First-principles data

half-Heusler TiNiSn (F-43m), temperature: 300; Boltzmann equation in r2SCAN; orientationally averaged κ_lat at room temperature from r2SCAN: 17.7 W/m-K; vs experiment: thermal conductivity = 8 W/(m K) (half-Heusler, 298 K, total, approximate, steady state)
Be2P2Sc (No. 164); anisotropic Eliashberg theory in PBEsol; superconducting critical temperature T_c (anisotropic Migdal–Eliashberg): 0.0 K
AlO2Pt (No. 194); r2SCAN, from the optical spectrum; Drude plasma energy ħω_p: 4.85 eV
AlFLi2O2 (No. 164), gap: HSE06, wavelength: 589, thickness: 500; r2SCAN with independent particles and HSE06's gap; spread in the absorption edge across light polarizations: 0.37 eV; linear absorption coefficient at a wavelength of 589 nm: 0.00 per μm; independent-particle electronic dielectric constant: 2.51; V_d: 95.2
ScZr (No. 227); PBEsol, fully quasi-harmonic; fully quasi-harmonic average linear thermal expansivity at room temperature using the PBEsol functional: 9.7 10⁻⁶/K
Ca2H9NaRh2 (No. 164); PBEsol; volume: 10 A^3/atom
KIO3 (Pna21); r2SCAN, for one domain at 0 K; magnitude of the longitudinal piezoelectric coefficient d_33 along c: 21.4 pC/N
CaCl4Pb (No. 123); G0W0 with spin-orbit coupling; computed VBM–CBM gap: 4.8 eV
CdO4Sr2Zn (No. 11); HSE06; volume: 14 A^3/atom
O5PTa (No. 9); B3LYP; heat of formation: -2.8 eV per atom
CaBr2O4 (C2/m); r²SCAN; computed VBM–CBM gap: 1.7 eV
6R-I2Pb (No. 166); r²SCAN; ion-clamped dielectric constant (r²SCAN): 5.50; vs experiment: I2Pb (P-3m1): electronic permittivity = 5.9 (along c, infrared reflectivity)
LiMg2Pt2P2 (P-4m2); r²SCAN; spectral bandwidth of optical hyperbolicity: 0.00 eV; CIE 1976 a,b chroma: 8; CIELAB L*: 66; CIE a*: -2; color coordinate b*: 7; minimum principal-axis plasma energy ħω_p,min: 4.43 eV
B2LaN2 (No. 65); r²SCAN; mass per unit volume: 5.49 g/cc; energy relative to competing phases: 137 meV per atom; cohesive energy of the solid: 6.40 eV per atom; density of states at the Fermi level: 0.15 per eV per atom
Ag2S (No. 63); r²SCAN; magnetic moment: 0.0 μB/atom
As3Ca2Mn4P (No. 12); r2SCAN+rVV10; mass per unit volume: 4.45 g/cc; energy relative to competing phases: 3 meV per atom; cohesive energy of the solid: 4.03 eV per atom